Calculated properties

## Ca$_{5}$TeSe$_{4}$ (Immm), at 1 GPa
r2SCAN meta-GGA results
average volume per atom: 26.9 Å³ per atom

## potassium platinum selenide KPt$_{2}$Se$_{3}$ (R-3m)
r2SCAN meta-GGA results
average volume per atom: 25.7 Å³ per atom